SCAN+rVV10 gives a film, in (100) orientation, of AgMgSr (about 9 Å thick (on the ordered crystal's own axes)) a mean density of states in a window of roughly ±0.2 eV centred on EF of 0.538 states/eV per atom.
MS2 gives the (100) surface of In5P4As (space group I-4) (18.7 Å film) (remark: doubtful: it includes the strain energy of another functional's geometry) a surface formation energy of 0.92 J m⁻².